Q: What does DFT-r2SCAN give for Pb3O4 in Pbam, no. 55?
A: The electronic dielectric constant is 5.91, the ionic part of the relative permittivity is 17.0, the refr. index is 2.43, the double refraction is 0.189, the below-gap reflectance is 0.174 and the clamped-ion polarisability is 17.7 Å³ per formula unit.
As measured, Pb3O4 (minium) has a refractive index of 2.42 (at 589 nm, single listed value). As measured, Pb3O4 (tetragonal, P42/mbc) has a size of the birefringence of 0.01 (at 589 nm).